formula, method, length of the newly formed Al–N bond in the first product [Å], Mayer bond order of the first product's new aluminum–nitrogen bond, "q_Al (Hirshfeld, product 1) [e]", r(H–C) for the bond formed in the second product [Å], MBO of the newly formed H–C bond in product 2
gas-phase reaction AlH(CH3)2 + HN(CH3)2 → AlH(N(CH3)2)(CH3) + CH4, ωB97X-D3(BJ), 1.78, 1.17, 0.53, 1.10, 1.00